Calculations on Eu2UF8 (space group I4/mmm) with r2SCAN+U yield a formation energy per atom of -4.09 eV per atom.
Calculations on tetragonal U<sub>2</sub>Cu<sub>2</sub>As<sub>3</sub>O (space group P4/nmm, no. 129) with r2SCAN yield a formation energy per atom of -1.24 eV per atom.
Calculations on Y2ZnGa3 (space group Fmmm) with r2SCAN yield a formation energy per atom of -0.70 eV per atom.
With r2SCAN, we obtain for orthorhombic Ta<sub>2</sub>Co<sub>3</sub>Rh<sub>3</sub> (space group Pmmm, no. 47) a formation energy per atom of -0.36 eV per atom.
Calculations on triclinic C<sub>11</sub>H<sub>10</sub>BrF<sub>3</sub>N<sub>2</sub>O<sub>3</sub>S (space group P-1, no. 2) with r2SCAN+rVV10 yield a formation energy per atom of -0.40 eV per atom.
Calculations on rhombohedral SrLa<sub>2</sub>Zn<sub>2</sub>Ga<sub>2</sub> (space group R-3m, no. 166) with r2SCAN yield a formation energy per atom of -0.47 eV per atom.
With r2SCAN+rVV10, we obtain for monoclinic GaHPo (space group Cm, no. 8) a formation energy per atom of -0.14 eV per atom.
Calculations on tetragonal Ti<sub>4</sub>IrPd (space group P4/mmm, no. 123) with r2SCAN yield a formation energy per atom of -0.61 eV per atom.
Calculations on orthorhombic Cs<sub>2</sub>AgMnCl<sub>5</sub> (space group Cmc2<sub>1</sub>, no. 36) with r2SCAN+U+rVV10 yield a formation energy per atom of -1.69 eV per atom.
Calculations on rhombohedral Na<sub>3</sub>Tl<sub>4</sub>AgCl<sub>8</sub> (space group R-3m, no. 166) with r2SCAN+rVV10 yield a formation energy per atom of -1.46 eV per atom.
With r2SCAN, we obtain for orthorhombic CuPSe (space group Pnma, no. 62) a formation energy per atom of -0.18 eV per atom.
Calculations on tetragonal CaTiPt<sub>2</sub>Al (space group I-4m2, no. 119) with r2SCAN yield a formation energy per atom of -1.01 eV per atom.
Calculations on rhombohedral CePuN<sub>2</sub> (space group R-3m, no. 166) with r2SCAN yield a formation energy per atom of -1.65 eV per atom.
Calculations on SnClF3 (space group R-3) with r2SCAN+rVV10 yield a formation energy per atom of -2.25 eV per atom.
With r2SCAN, we obtain for triclinic FeRhPt<sub>4</sub> (space group P-1, no. 2) a formation energy per atom of -0.15 eV per atom.
With r2SCAN+U, we obtain for Ti2WO6 (space group C2/m) a formation energy per atom of -2.81 eV per atom.
Calculations on monoclinic CuNb<sub>2</sub>O<sub>6</sub> (space group C2, no. 5) with r2SCAN yield a formation energy per atom of -2.39 eV per atom.
Calculations on Tl5NpO6 (space group C2/m) with r2SCAN yield a formation energy per atom of -1.50 eV per atom.
With r2SCAN+rVV10, we obtain for monoclinic Tl<sub>3</sub>BiSc<sub>2</sub>Se<sub>6</sub> (space group C2/m, no. 12) a formation energy per atom of -1.13 eV per atom.
Calculations on triclinic Ca<sub>5</sub>Mo<sub>2</sub>N<sub>7</sub> (space group P-1, no. 2) with r2SCAN yield a formation energy per atom of -1.18 eV per atom.
With r2SCAN+rVV10, we obtain for orthorhombic HfCuBi (space group Pmma, no. 51) a formation energy per atom of -0.17 eV per atom.
With r2SCAN+U, we obtain for rhombohedral SrWF<sub>6</sub> (space group R-3, no. 148) a formation energy per atom of -3.28 eV per atom.
In experiments on TmI3 (R-3), the formation enthalpy is -143.8 kcal/mol (single crystal, 298 K). With r2SCAN+rVV10, we obtain for monoclinic TmI<sub>3</sub> (space group C2/m, no. 12) a formation energy per atom of -1.59 eV per atom.
Calculations on CuCoV4O12 (space group P1) with r2SCAN+U yield a formation energy per atom of -2.05 eV per atom.